Zn₃Al₂Te₆ (#146) by r2SCAN+rVV10 -> net spin moment 0.00 μB per atom
Cu₄P₃Se₄ (#2) by DFT-r2SCAN -> net spin moment 0.00 μB per atom
Hf₃Mn₂Ga₆ (#59) by DFT-r2SCAN -> net spin moment 0.00 μB per atom
Bi6TeO12 (R-3) by r2SCAN+rVV10 -> net spin moment 0.00 μB per atom
Sc₂BeSi (#11) by DFT-r2SCAN -> net spin moment 0.14 μB per atom
Mn₃Sn(PO₄)₄ (#6) by r2SCAN+U -> net spin moment 0.00 μB per atom
Fe₃Co₃Ga₂ (#47) by DFT-r2SCAN -> net spin moment 1.51 μB per atom
Th₅PSe₄ (#139) by DFT-r2SCAN -> net spin moment 0.00 μB per atom